First-principles data

r²SCAN gives a neutral native lanthanum interstitial in LaAg3Zn2 (P6/mmm) (36 atoms per supercell) (remark: doubtful: a label or description may not fit the structure that was computed) a N(E) within ~0.4 eV of E_F of 0.466 states/eV per atom.

HSE06 predicts that MgZr2In (I4/mmm) has a N(E) within ~0.4 eV of E_F of 0.732 states/eV per atom.

LDA predicts that neutral hydrogen in an interstitial position in r-BN (R3m) (B-rich environment, 50 atoms per supercell) (remark: doubtful: it includes the strain energy of another functional's geometry) has a defect formation energy of 2.78 eV.

r²SCAN gives In substituting for Al in FeGa4Al (I4/mcm) (1 in 4) a N(E) within ~0.4 eV of E_F of 0.407 states/eV per atom.

LDA predicts that Zn substituting for Cu (next to 8 Cu) in β1-Cu3Al (Fm-3m) (16.7% Zn) has a N(E) within ~0.4 eV of E_F of 0.214 states/eV per atom.

EAM (force field) gives Fe3Pt2Ni (C2/m) an atomic volume of 12.0 Å^3/atom.

SG4 predicts that the (010) surface of InAuZrTe3 (Cmcm) (7.5 Å film) (remark: doubtful: it includes the strain energy of another functional's geometry) has a surface energy γ of 0.11 J m⁻².

HISS gives Nb substituting for W in a sheet of WO2F2 (25% Nb) (remark: doubtful) a calculated largest spacing between adjacent energy levels near the Fermi level of 2.577 eV.